Q: What does GFN1-xTB (tight binding) give for In5As4Sb [R3m] (at 1 GPa)?
A: The volume is 29 Å³/atom.

Q: What does r²SCAN+SOC give for Fr2NbSeCl5 [I4mm] (+3% strain applied along the [001] axis)?
A: The volume is 34 Å³/atom.